DFT results

With LDA on r2SCAN+rVV10 geometries, we obtain for an isolated slab with 6 metal-atom layers built from bulk P21/c HfO2 in the (-111) orientation (bare, doped with 2 La for Hf and 1 O vacancy per 44 Å² cell, dopants in the second cation layer) (remark: the same calculation in r2SCAN+rVV10 missed its lab check) a ΔE_seg referenced to the film's central layers (negative if exothermic) of -0.295 eV per La.